Comparing methods with experiment: density

Pd20Sb7 (R-3): calculated: r2SCAN+rVV10 11.21 g/cm³; r2SCAN 11.05 g/cm³ | expt.: 11.3 g/cm³ (rhombohedral, X-ray diffraction)
NH4B5O6(OH)4·2H2O (Aea2): calculated: r2SCAN+rVV10 1.65 g/cm³ | expt.: 1.58 g/cm³ (298 K); 1.567 g/cm³; 1.565 g/cm³
Ca2Mn(PO4)2·2H2O (P-1): calculated: r2SCAN+U 3.11 g/cm³; r2SCAN+U+rVV10 3.15 g/cm³ | expt.: 3.08 g/cm³ (fairfieldite, single crystal, measured specific gravity); 3.095 g/cm³ (fairfieldite, single crystal, X-ray density, X-ray diffraction)
arsenopyrite-type RhP2 (P21/c): calculated: HSE06 6.17 g/cm³; r2SCAN+rVV10 6.08 g/cm³; r2SCAN 6.04 g/cm³ | expt.: 6.12 g/cm³ (arsenopyrite, 298 K); 6.119 g/cm³ (x-ray); 6.053 g/cm³ (arsenopyrite, 298 K)
LiAlSi2O6 (C2/c): calculated: PBE 3.07 g/cm³; PBEsol 3.149 g/cm³; r2SCAN 3.17 g/cm³; HSE06 3.167 g/cm³ | expt.: 3.184 g/cm³ (α-spodumene, single crystal, calculated from X-ray cell); 3.2 g/cm³ (spodumene, specific gravity of mineral); 3.18 g/cm³ (spodumene, specific gravity); 3.1 g/cm³ (alpha spodumene)
Cs2NaGdCl6 double perovskite: calculated: PBE 3.32 g/cm³; r2SCAN+rVV10 3.58 g/cm³; r2SCAN 3.47 g/cm³ | expt.: 3.52 g/cm³
hilgardite-type Eu2B5O9Br: calculated: r2SCAN 4.55 g/cm³ | expt.: 4.53 g/cm³ (single crystal, measured density)
tetragonal ZnF2: calculated: r2SCAN 4.96 g/cm³; HSE06 4.86 g/cm³; PBEsol 4.928 g/cm³; PBE 4.69 g/cm³; r2SCAN+rVV10 5.02 g/cm³; r2SCAN0 5.04 g/cm³ | expt.: 5 g/cm³ (298 K)
inverse weberite Fe2F5·2H2O: calculated: r2SCAN+U 2.99 g/cm³ | expt.: 2.94 g/cm³ (single crystal, measured density)
yttrium aluminium monoclinic (Y4Al2O9): calculated: HSE06 4.53 g/cm³; PBE0 4.53 g/cm³; r2SCAN+rVV10 4.55 g/cm³; r2SCAN 4.51 g/cm³; r2SCAN0 4.57 g/cm³; PBEsol 4.566 g/cm³; HSEsol 4.63 g/cm³ | expt.: 4.497 g/cm³ (ceramic, 99.5% dense, spark plasma sintered at 1800 C, Archimedes)
seifertite (SiO2): calculated: HSE06 4.372 g/cm³; r2SCAN0 4.44 g/cm³; PBEsol 4.306 g/cm³; r2SCAN 4.346 g/cm³; PBE 4.215 g/cm³ | expt.: 4.3 g/cm³ (seifertite); 4.2949 g/cm³ (seifertite); 4.294 g/cm³ (seifertite)
beta-CdP2O6: calculated: r2SCAN 3.83 g/cm³ | expt.: 3.88 g/cm³ (orthorhombic, X-ray diffraction)